Relaxed structures from a DFT study of Mg on Ga's site near the interface of amorphous HfO2 on amorphous InGa3Zn2O8

They can include metastable forms and reference structures, such as a clean host or a free molecule. Learned potentials proposed many of the starting structures, and made any amorphous part.

A periodic cell (Ga29Hf40In10MgO160Zn20, charge +1), relaxed in r2SCAN:
260
Lattice="11 0 0 0 11 0 0 0 25.96" pbc="T T T"
O 6.321 8.405 0.029
Ga 1.006 4.797 0.11
O 0.581 1.354 0.37
Mg 2.067 9.685 0.524
O 4.078 10.864 0.642
O 4.61 5.595 0.679
Zn 4.767 1.764 0.974
O 10.509 5.808 0.985
O 3.57 8.287 0.955
In 9.734 2.514 1.072
O 0.736 8.256 1.058
O 7.771 9.947 1.36
Zn 7.332 0.844 1.687
O 1.983 5.39 1.745
O 7.156 5.829 1.716
Zn 7.155 7.955 1.756
In 9.851 9.934 1.799
Zn 5.773 4.422 1.991
O 0.984 10.522 1.993
Ga 1.357 1.357 2.099
O 6.229 2.493 2.147
Ga 4.497 9.64 2.071
O 3.158 1.946 2.181
O 0.554 3.039 2.405
Ga 0.533 6.306 2.444
In 3.686 6.609 2.351
O 9.072 7.632 2.352
O 9.306 0.962 2.505
O 1.169 8.018 2.467
O 8.847 3.762 2.565
Ga 8.767 5.619 2.69
Zn 2.735 3.735 2.761
O 5.311 8.009 2.895
O 5.699 10.953 2.929
O 4.328 4.802 3.392
O 3.273 10.014 3.442
Zn 3.985 0.869 3.707
Zn 7.573 2.792 3.654
Ga 1.395 9.873 3.728
O 10.559 5.647 3.784
O 10.223 9.714 3.937
Ga 0.192 3.912 3.999
O 1.16 0.809 4.165
O 8.079 6.129 4.383
Ga 6.723 10.664 4.408
In 9.113 7.985 4.492
In 10.033 0.798 4.557
O 1.944 4.054 4.601
O 3.036 6.778 4.605
Ga 5.613 7.921 4.705
O 7.18 8.928 4.717
O 7.953 0.991 4.931
O 10.153 2.911 5.096
O 6.575 3.539 5.08
Ga 3.459 5.033 5.132
O 3.716 1.864 5.269
O 1.423 9.085 5.402
Ga 7.099 5.179 5.571
O 5.671 6.367 5.644
O 5.819 0.158 5.93
Ga 2.677 7.93 5.988
In 1.895 1.363 6.067
Zn 5.036 2.888 6.144
O 4.484 8.615 6.188
O 9.707 7.898 6.465
O 10.784 0.31 6.588
Zn 0.008 9.301 6.727
Ga 7.361 1.04 6.769
O 4.032 4.506 6.818
Ga 10.34 3.392 6.863
Ga 4.653 10.302 7.036
O 0.993 2.715 7.34
O 7.837 5.183 7.275
O 10.448 5.154 7.265
O 2.918 10.886 7.294
Zn 5.565 7.172 7.385
O 6.248 2.278 7.558
O 9.019 2.29 7.602
Ga 9.047 6.606 7.607
O 2.014 7.399 7.63
O 8.258 10.724 7.772
Ga 9.864 0.603 8.218
Zn 0.86 5.882 8.245
O 7.32 7.63 8.165
O 5.7 10.344 8.527
In 7.612 3.576 8.682
O 0.358 9.775 8.662
Ga 4.138 4.632 8.777
Ga 7.375 9.388 8.831
O 4.49 6.632 8.872
Ga 2.154 10.312 8.886
Zn 1.704 2.661 9.046
O 3.712 2.827 9.111
Zn 5.412 1.471 9.151
O 10.148 6.881 9.193
Ga 2.789 7.365 9.404
O 5.941 4.601 9.567
O 2.308 5.434 9.554
O 3.411 9.146 9.557
O 1.904 0.764 9.936
O 9.874 0.977 10.041
Ga 10.669 8.666 10.02
O 7.116 2.01 10.087
O 8.894 9.308 10.106
In 6.272 6.617 10.181
O 8.82 4.138 10.426
O 6.379 8.822 10.458
O 1.295 7.802 10.576
O 4.77 0.656 10.738
Ga 9.516 5.846 10.671
Ga 4.8 9.838 10.684
O 1.112 3.123 10.789
Ga 8.269 0.907 11.011
Zn 0.464 0.44 11.142
In 3.282 1.989 11.193
O 8.104 6.845 11.152
Ga 1.819 4.805 11.414
Zn 7.199 3.447 11.55
O 3.533 4.032 11.636
O 10.94 5.307 11.683
Ga 7.914 8.792 11.676
O 0.069 9.592 11.842
O 5.058 6.679 11.872
In 10.25 3.132 12.04
O 7.656 10.663 12.213
O 4.487 9.34 12.402
O 8.339 2.088 12.492
Ga 4.708 5.053 12.526
Ga 1.131 8.033 12.483
O 10.978 1.282 12.826
O 2.097 6.318 12.799
O 2.811 0.942 12.923
O 6.222 4.122 12.965
Zn 5.686 8.041 13.205
O 1.291 3.726 13.336
O 10.582 7.407 13.4
O 7.591 8.222 13.375
Zn 10.387 10.393 13.475
Zn 3.449 10.226 13.644
O 9.71 4.192 13.823
Hf 0.248 5.524 13.876
Hf 7.42 0.8 14.094
Hf 1.565 1.944 14.108
O 2.1 8.617 14.055
O 4.3 5.244 14.373
Zn 8.925 7.454 14.543
O 5.738 2.03 14.717
Hf 3.187 6.938 14.709
O 8.934 10.671 14.732
Hf 5.758 4.027 15.042
O 4.932 7.947 14.988
O 0.553 10.808 15.053
O 8.475 2.132 15.336
O 6.136 10.616 15.269
O 1.674 5.683 15.358
O 3.036 2.433 15.505
O 3.314 10.575 15.538
O 7.359 5.061 15.591
O 10.093 5.95 15.623
O 0.4 2.216 15.763
Hf 9.161 4.078 15.824
Hf 9.955 0.854 16.102
Hf 4.624 0.983 16.127
O 7.98 7.884 16.18
Hf 1.579 9.473 16.169
Hf 6.194 8.874 16.433
O 2.712 7.679 16.606
O 0.012 8.117 16.721
O 5.428 3.965 17.026
O 10.998 4.138 17.072
Hf 0.718 6.218 17.084
Hf 1.856 3.002 17.16
O 10.161 10.398 17.506
O 5.993 1.222 17.611
O 5.506 7.209 17.559
O 8.472 4.298 17.736
Hf 6.891 5.659 17.797
Hf 9.169 8.506 17.764
O 3.53 1.883 17.898
O 9.553 1.861 17.873
O 4.971 9.743 17.914
O 7.532 9.723 17.908
O 2.181 10.095 17.913
O 2.226 4.844 18.016
Hf 3.715 8.107 18.432
O 1.076 1.784 18.578
O 8.274 6.867 18.708
Hf 5.326 2.861 18.785
Hf 10.091 3.68 18.908
O 10.792 5.796 18.919
O 1.696 7.536 19.013
Hf 10.128 0.456 19.244
Hf 6.471 10.963 19.228
Hf 2.725 0.506 19.325
O 6.122 4.793 19.412
O 10.169 8.459 19.58
O 3.893 6.498 19.686
O 6.968 2.114 19.798
Hf 1.842 5.646 19.931
O 4.688 0.954 19.985
O 3.318 9.442 20.102
O 0.807 10.806 20.207
O 8.438 10.82 20.152
O 0.78 3.93 20.314
O 8.912 4.557 20.299
O 4.224 3.474 20.408
O 9.89 2.122 20.453
Hf 9.517 6.523 20.467
Hf 1.002 8.79 20.54
O 6.21 9.751 20.932
O 2.427 1.605 21.133
Hf 4.824 5.349 21.166
Hf 7.685 3.255 21.288
O 0.46 6.795 21.309
O 8.11 7.7 21.348
Hf 0.619 2.306 21.5
O 2.729 5.616 21.756
Hf 4.433 9.047 21.844
Hf 8.179 9.636 21.831
Hf 4.288 2.049 21.955
O 6.727 4.924 21.969
O 5.356 7.192 22.045
O 10.373 9.394 22.031
O 2.329 8.456 22.16
O 6.301 2.131 22.524
O 9.194 5.748 22.546
O 4.319 10.972 22.478
O 8.771 2.802 22.941
O 4.37 4.016 22.865
Hf 7.311 6.684 22.977
O 0.591 3.474 23.116
Hf 1.707 6.779 23.091
O 0.351 0.982 23.16
O 7.202 8.728 23.498
O 8.744 10.721 23.543
Hf 9.782 4.337 23.834
Hf 10.79 10.154 23.799
O 3.301 1.819 23.935
O 4.249 8.941 24.033
O 0.564 8.258 24.218
Hf 7.176 2.216 24.418
O 3.172 6.299 24.424
O 0.377 5.811 24.519
O 5.903 5.971 24.474
Hf 3.973 10.929 24.465
Hf 1.347 2.039 24.625
O 6.112 0.306 24.781
Hf 4.209 4.421 24.77
O 8.6 6.739 24.842
O 1.916 10.665 24.773
O 8.122 3.961 25.053
Hf 7.561 9.939 25.151
Hf 4.687 7.456 25.307
O 5.492 2.959 25.441
O 10.75 3.498 25.505
O 2.411 3.733 25.477
Hf 10.319 7.364 25.547
O 9.712 9.422 25.592
Zn 7.319 5.526 25.806
O 8.275 1.291 25.887

A periodic cell (Ga29Hf40In10MgO160Zn20, net moment 1 μB), relaxed in r2SCAN:
260
Lattice="11 0 0 0 11 0 0 0 25.96" pbc="T T T"
O 6.252 8.425 0
Ga 0.885 4.773 0.156
O 0.751 1.275 0.351
Mg 1.74 9.37 0.491
O 4.508 5.705 0.706
O 4.294 10.991 0.651
O 10.288 5.764 0.878
O 3.471 8.412 0.89
Zn 4.804 1.873 1.015
O 0.239 8.167 1.007
In 9.66 2.488 1.109
O 7.769 9.916 1.291
O 1.824 5.49 1.634
Zn 7.322 0.788 1.729
O 7.157 5.82 1.698
Zn 7.044 7.952 1.772
In 9.828 9.739 1.853
O 1.004 10.421 2.007
O 6.247 2.598 2.147
Zn 5.701 4.545 2.055
Ga 4.466 9.726 2.051
Ga 1.431 1.257 2.232
O 3.171 2.019 2.2
O 0.559 2.967 2.331
Ga 0.502 6.755 2.255
In 3.476 6.749 2.414
O 8.917 7.7 2.413
O 9.337 0.863 2.459
O 8.898 3.745 2.599
Ga 8.855 5.645 2.573
Zn 2.64 3.838 2.671
O 5.227 8.049 2.866
O 5.787 0.014 2.956
O 1.74 7.824 3.125
O 4.235 4.891 3.362
O 10.592 5.772 3.526
O 3.358 10.156 3.471
Zn 7.55 2.843 3.646
Zn 4.086 0.986 3.717
Ga 1.532 9.628 3.704
Ga 0.128 4.032 3.842
O 10.236 9.619 4.013
O 1.174 0.774 4.137
O 8.196 6 4.364
In 10.074 0.765 4.505
O 1.875 4.233 4.515
In 8.99 7.946 4.541
Ga 6.723 10.623 4.472
Ga 5.4 7.843 4.721
O 7.045 8.862 4.753
O 8.002 0.95 4.934
O 3.453 6.87 4.887
O 10.224 2.947 5.022
O 6.598 3.523 5.125
Ga 3.439 5.019 5.147
O 3.687 1.971 5.26
Ga 7.188 5.157 5.588
O 1.593 9.279 5.565
O 5.868 6.405 5.734
O 5.838 0.235 5.969
In 1.906 1.274 6.041
Ga 2.727 7.995 6.129
Zn 5.048 2.889 6.189
O 4.538 8.671 6.351
O 9.711 7.903 6.488
O 10.801 0.325 6.571
Zn 10.998 9.321 6.669
Ga 7.431 1.098 6.759
Ga 10.419 3.396 6.789
O 4.034 4.506 6.838
Ga 4.718 10.363 7.108
O 1.041 2.68 7.317
O 10.511 5.144 7.284
O 7.91 5.178 7.31
O 3.01 0.004 7.391
Zn 5.634 7.229 7.419
O 6.295 2.305 7.586
O 9.071 2.31 7.566
Ga 9.102 6.601 7.633
O 2.008 7.417 7.717
O 8.288 10.752 7.787
Ga 9.906 0.623 8.209
O 7.379 7.636 8.243
Zn 0.907 5.864 8.278
O 5.755 10.386 8.611
In 7.676 3.585 8.688
O 0.377 9.808 8.66
Ga 4.187 4.652 8.777
O 4.525 6.639 8.887
Ga 7.428 9.411 8.857
Ga 2.177 10.328 8.898
Zn 1.744 2.659 9.028
O 3.749 2.854 9.146
Zn 5.451 1.509 9.18
O 10.187 6.887 9.22
Ga 2.831 7.379 9.449
O 5.991 4.606 9.596
O 2.348 5.452 9.598
O 3.443 9.167 9.572
O 1.932 0.772 9.968
O 9.9 1.003 10.042
Ga 10.704 8.682 10.011
O 7.162 2.03 10.094
O 8.931 9.324 10.131
In 6.317 6.632 10.181
O 8.856 4.149 10.454
O 6.413 8.828 10.491
O 1.324 7.831 10.603
Ga 9.544 5.863 10.688
Ga 4.847 9.875 10.674
O 4.823 0.697 10.786
O 1.125 3.137 10.774
Ga 8.299 0.915 11.015
Zn 0.48 0.447 11.15
In 3.3 1.997 11.202
O 8.135 6.85 11.194
Ga 1.837 4.807 11.415
Zn 7.205 3.46 11.547
O 3.535 4.026 11.687
O 10.969 5.321 11.694
Ga 7.942 8.794 11.692
O 5.072 6.689 11.862
O 0.076 9.608 11.856
In 10.259 3.139 12.022
O 7.685 10.671 12.217
O 4.495 9.362 12.39
O 8.339 2.095 12.502
Ga 4.727 5.067 12.52
Ga 1.13 8.048 12.494
O 10.974 1.294 12.832
O 2.103 6.33 12.819
O 2.809 0.947 12.929
O 6.232 4.13 12.973
Zn 5.681 8.058 13.188
O 1.285 3.729 13.342
O 10.581 7.414 13.404
O 7.585 8.24 13.391
Zn 10.359 10.403 13.466
Zn 3.45 10.228 13.636
O 9.705 4.197 13.813
Hf 0.244 5.527 13.871
Hf 7.409 0.81 14.081
Hf 1.564 1.95 14.105
O 2.098 8.626 14.062
O 4.294 5.252 14.368
Zn 8.915 7.452 14.54
O 5.725 2.03 14.704
Hf 3.174 6.933 14.705
O 8.911 10.675 14.734
Hf 5.732 4.024 15.037
O 4.914 7.951 14.971
O 0.519 10.789 15.048
O 8.467 2.141 15.329
O 6.113 10.619 15.258
O 1.659 5.681 15.362
O 3.038 2.456 15.5
O 3.287 10.589 15.531
O 7.328 5.067 15.582
O 10.069 5.959 15.614
O 0.415 2.185 15.774
Hf 9.128 4.092 15.805
Hf 9.938 0.852 16.096
Hf 4.604 0.988 16.112
O 7.945 7.87 16.17
Hf 1.561 9.468 16.153
Hf 6.166 8.872 16.414
O 2.696 7.682 16.603
O 10.988 8.118 16.708
O 5.403 3.966 17.022
O 10.964 4.13 17.05
Hf 0.687 6.217 17.077
Hf 1.836 2.998 17.157
O 10.118 10.394 17.497
O 5.966 1.228 17.596
O 5.475 7.211 17.553
O 8.44 4.294 17.721
Hf 9.135 8.5 17.745
Hf 6.855 5.657 17.791
O 3.502 1.874 17.889
O 9.525 1.855 17.864
O 4.936 9.746 17.896
O 7.496 9.714 17.885
O 2.137 10.098 17.903
O 2.191 4.84 18.009
Hf 3.687 8.105 18.43
O 1.05 1.792 18.585
O 8.238 6.863 18.697
Hf 5.293 2.863 18.784
Hf 10.056 3.674 18.89
O 10.753 5.789 18.903
O 1.659 7.532 18.993
Hf 10.074 0.444 19.237
Hf 6.421 10.954 19.198
Hf 2.694 0.501 19.317
O 6.086 4.794 19.406
O 10.131 8.448 19.552
O 3.849 6.487 19.672
O 6.934 2.119 19.785
Hf 1.798 5.641 19.919
O 4.656 0.949 19.974
O 3.279 9.45 20.089
O 8.376 10.813 20.117
O 0.758 10.807 20.204
O 0.739 3.923 20.303
O 8.874 4.553 20.279
O 9.847 2.113 20.437
O 4.191 3.465 20.404
Hf 9.472 6.513 20.462
Hf 0.959 8.783 20.512
O 6.142 9.732 20.887
O 2.402 1.592 21.124
Hf 4.769 5.343 21.168
Hf 7.641 3.261 21.277
O 0.415 6.793 21.285
O 8.059 7.67 21.342
Hf 0.588 2.281 21.463
O 2.678 5.604 21.739
Hf 8.078 9.624 21.791
Hf 4.371 9.056 21.865
Hf 4.263 2.034 21.961
O 6.672 4.921 21.966
O 5.28 7.189 22.048
O 10.282 9.363 21.975
O 2.29 8.447 22.122
O 6.264 2.152 22.501
O 9.155 5.707 22.544
O 4.299 10.972 22.504
O 8.735 2.787 22.92
O 4.302 4.007 22.868
Hf 7.237 6.68 22.983
O 0.365 0.945 23.135
O 0.564 3.441 23.086
Hf 1.667 6.773 23.078
O 7.1 8.746 23.445
O 8.655 10.768 23.437
Hf 10.662 10.153 23.719
Hf 9.755 4.302 23.823
O 3.297 1.785 23.934
O 4.152 8.966 24.052
O 0.561 8.285 24.159
Hf 7.145 2.216 24.405
O 3.127 6.329 24.387
O 0.319 5.767 24.474
O 5.824 5.955 24.479
Hf 4.018 10.926 24.546
Hf 1.379 2.058 24.565
O 6.107 0.329 24.687
Hf 4.168 4.46 24.771
O 8.431 6.772 24.778
O 1.851 10.72 24.958
O 8.132 3.952 25.055
Hf 7.523 9.919 25.123
O 5.476 3.003 25.408
O 2.354 3.767 25.435
Hf 10.226 7.341 25.403
Hf 4.612 7.46 25.36
O 9.588 9.412 25.398
O 10.759 3.337 25.508
Zn 7.271 5.504 25.793
O 8.225 1.302 25.893

A periodic cell (Ga29Hf40In10MgO160Zn20, net moment 1 μB), relaxed in r2SCAN:
260
Lattice="11 0 0 0 11 0 0 0 25.96" pbc="T T T"
O 6.279 8.424 0.022
Ga 0.851 4.791 0.169
O 0.584 1.319 0.43
Mg 1.745 9.381 0.465
O 4.26 10.979 0.633
O 4.518 5.682 0.704
O 10.246 5.788 0.926
O 3.48 8.403 0.876
Zn 4.76 1.869 0.976
O 0.259 8.159 1.014
In 9.752 2.416 1.103
O 7.72 9.941 1.291
O 1.817 5.511 1.63
Zn 7.278 0.829 1.712
O 7.162 5.83 1.683
Zn 7.056 7.931 1.743
In 9.859 9.746 1.84
Zn 5.691 4.539 2.04
Ga 4.467 9.721 2.032
O 1.038 10.395 2.018
O 6.212 2.592 2.144
Ga 1.397 1.267 2.166
O 3.155 2.016 2.18
Ga 0.526 6.77 2.273
O 0.591 3.032 2.401
In 3.488 6.744 2.399
O 8.883 7.751 2.372
O 9.291 0.814 2.466
O 8.885 3.711 2.541
Ga 8.886 5.607 2.518
Zn 2.611 3.832 2.692
O 5.246 8.047 2.847
O 5.805 0.029 2.937
O 1.771 7.822 3.147
O 4.231 4.888 3.358
O 10.584 5.806 3.543
O 3.403 10.146 3.488
Zn 7.556 2.854 3.629
Zn 4.079 1.001 3.686
Ga 1.57 9.636 3.699
Ga 0.15 4.072 3.895
O 10.226 9.601 4.013
O 1.169 0.775 4.117
O 8.179 5.995 4.302
In 10.076 0.756 4.503
In 8.981 7.932 4.522
Ga 6.729 10.633 4.465
O 1.888 4.281 4.564
Ga 5.401 7.849 4.71
O 7.045 8.87 4.742
O 8.009 0.955 4.937
O 3.491 6.89 4.89
O 10.213 2.962 5.027
O 6.603 3.524 5.11
O 3.691 1.973 5.244
Ga 3.47 5.039 5.154
Ga 7.203 5.16 5.562
O 1.609 9.292 5.564
O 5.896 6.417 5.725
O 5.846 0.24 5.968
In 1.91 1.265 6.021
Ga 2.743 8.007 6.128
Zn 5.057 2.884 6.175
O 4.553 8.677 6.362
O 9.712 7.887 6.471
O 10.797 0.316 6.562
Zn 10.993 9.313 6.641
Ga 7.442 1.1 6.76
Ga 10.422 3.384 6.798
O 4.067 4.512 6.84
Ga 4.728 10.37 7.109
O 1.044 2.659 7.314
O 10.519 5.132 7.296
O 7.923 5.173 7.288
O 3.019 0.013 7.388
Zn 5.644 7.223 7.413
O 6.298 2.306 7.584
O 9.072 2.299 7.57
Ga 9.11 6.595 7.629
O 2.02 7.415 7.711
O 8.29 10.743 7.784
Ga 9.913 0.606 8.207
O 7.388 7.63 8.245
Zn 0.921 5.86 8.273
O 0.379 9.806 8.65
O 5.757 10.395 8.622
In 7.684 3.589 8.681
Ga 4.2 4.653 8.776
O 4.537 6.642 8.888
Ga 7.435 9.407 8.856
Ga 2.179 10.328 8.888
Zn 1.755 2.651 9.021
O 3.762 2.853 9.148
Zn 5.452 1.524 9.182
O 10.194 6.886 9.216
Ga 2.84 7.379 9.445
O 6.003 4.609 9.595
O 2.36 5.451 9.595
O 3.446 9.169 9.569
O 1.937 0.767 9.965
O 9.902 0.996 10.037
Ga 10.713 8.678 10.005
O 7.164 2.031 10.091
O 8.94 9.32 10.127
In 6.324 6.633 10.183
O 8.861 4.149 10.447
O 6.422 8.827 10.488
O 1.332 7.829 10.6
Ga 9.553 5.862 10.685
Ga 4.859 9.882 10.654
O 4.827 0.705 10.788
O 1.141 3.135 10.768
Ga 8.303 0.917 11.015
Zn 0.482 0.439 11.142
In 3.294 2 11.209
O 8.144 6.85 11.194
Ga 1.845 4.806 11.415
Zn 7.21 3.464 11.546
O 3.546 4.031 11.686
O 10.975 5.316 11.692
Ga 7.955 8.796 11.688
O 5.076 6.696 11.867
O 0.08 9.601 11.857
In 10.266 3.141 12.024
O 7.694 10.668 12.215
O 4.521 9.384 12.384
O 8.34 2.096 12.499
Ga 4.733 5.072 12.529
Ga 1.133 8.042 12.493
O 10.972 1.289 12.817
O 2.11 6.326 12.82
O 2.804 0.937 12.928
O 6.242 4.139 12.972
Zn 5.689 8.065 13.186
O 1.286 3.72 13.336
O 10.586 7.407 13.406
O 7.593 8.235 13.386
Zn 10.37 10.406 13.468
Zn 3.454 10.223 13.636
O 9.708 4.196 13.816
Hf 0.251 5.52 13.876
Hf 7.409 0.807 14.086
Hf 1.552 1.936 14.107
O 2.107 8.625 14.055
O 4.306 5.251 14.377
Zn 8.926 7.449 14.548
O 5.72 2.031 14.701
Hf 3.179 6.931 14.711
O 8.921 10.676 14.731
Hf 5.753 4.025 15.042
O 4.92 7.955 14.964
O 0.541 10.815 15.049
O 8.455 2.137 15.333
O 6.122 10.618 15.263
O 1.665 5.677 15.367
O 3.017 2.435 15.501
O 3.303 10.576 15.531
O 7.345 5.064 15.591
O 10.078 5.953 15.618
O 0.376 2.221 15.752
Hf 9.148 4.08 15.818
Hf 9.937 0.856 16.1
Hf 4.602 0.991 16.113
O 7.958 7.886 16.168
Hf 1.565 9.472 16.159
Hf 6.171 8.87 16.426
O 2.7 7.683 16.602
O 10.994 8.119 16.709
O 5.408 3.953 17.023
O 10.97 4.136 17.068
Hf 0.694 6.218 17.087
Hf 1.828 2.999 17.154
O 5.481 7.195 17.545
O 10.129 10.394 17.495
O 5.956 1.217 17.602
O 8.447 4.29 17.727
Hf 6.86 5.642 17.802
Hf 9.14 8.502 17.754
O 3.498 1.882 17.891
O 9.523 1.857 17.866
O 4.946 9.725 17.914
O 7.5 9.714 17.895
O 2.151 10.101 17.899
O 2.196 4.836 18.014
Hf 3.69 8.092 18.435
O 1.044 1.775 18.557
O 8.239 6.86 18.696
Hf 5.282 2.852 18.794
Hf 10.062 3.671 18.907
O 10.757 5.787 18.912
O 1.662 7.524 18.994
Hf 10.094 0.448 19.238
Hf 6.425 10.955 19.213
Hf 2.688 0.503 19.322
O 6.091 4.773 19.415
O 10.136 8.447 19.561
O 3.852 6.472 19.672
O 6.929 2.101 19.785
Hf 1.799 5.634 19.927
O 4.643 0.944 19.979
O 3.274 9.435 20.092
O 8.393 10.814 20.117
O 0.773 10.793 20.194
O 0.743 3.916 20.309
O 8.872 4.548 20.286
O 9.865 2.109 20.442
O 4.187 3.459 20.42
Hf 9.473 6.515 20.467
Hf 0.97 8.779 20.527
O 6.156 9.754 20.911
O 2.375 1.603 21.126
Hf 4.762 5.338 21.18
Hf 7.621 3.263 21.273
O 0.416 6.788 21.291
O 8.063 7.688 21.334
Hf 0.572 2.299 21.52
O 2.678 5.606 21.748
Hf 8.118 9.637 21.795
Hf 4.385 9.057 21.86
Hf 4.22 2.034 21.99
O 6.664 4.92 21.973
O 5.295 7.19 22.024
O 10.313 9.39 21.991
O 2.293 8.437 22.14
O 6.236 2.158 22.497
O 9.15 5.737 22.531
O 4.249 10.974 22.504
O 8.722 2.786 22.903
O 4.281 4.006 22.885
Hf 7.241 6.684 22.969
O 0.542 3.472 23.117
Hf 1.645 6.767 23.088
O 0.327 0.979 23.187
O 7.123 8.748 23.45
O 8.67 10.772 23.452
Hf 9.72 4.312 23.823
Hf 10.718 10.148 23.762
O 3.23 1.789 23.969
O 4.223 8.934 24.022
O 0.519 8.253 24.15
Hf 7.102 2.201 24.391
O 3.108 6.33 24.414
O 0.3 5.786 24.504
O 5.807 5.967 24.465
Hf 3.887 10.892 24.527
O 6.087 0.329 24.678
Hf 1.296 2.045 24.675
Hf 4.122 4.446 24.787
O 8.422 6.746 24.781
O 1.868 10.588 24.832
O 8.058 3.946 25.007
Hf 7.512 9.958 25.079
Hf 4.615 7.455 25.336
O 5.444 3 25.407
Hf 10.2 7.344 25.424
O 9.591 9.433 25.441
O 10.681 3.435 25.493
O 2.318 3.761 25.476
Zn 7.235 5.484 25.776
O 8.186 1.281 25.916
